First-principles data

r²SCAN gives η-Hf3N2 (#166) (face: (0 0 1)) a surface energy γ of the (001) face with its energetically favored termination of 2.60 J m-2.
r²SCAN predicts that tetragonal CuZn2GaTe4 (#121) (face: (0 0 1)) has a surface energy γ of the (001) face with its energetically favored termination of 0.39 J m-2.
r²SCAN gives tetragonal Y2Ti2O5S2 (#139) a surface energy γ of the (001) face with its energetically favored termination of 0.328 J m-2.
r²SCAN predicts that tetragonal Ti2Ta2In (#139) (face: (0 0 1)) has a surface energy γ of the (001) face with its energetically favored termination of 1.09 J m-2 and a work function of the most stable (001) termination of 3.88 eV.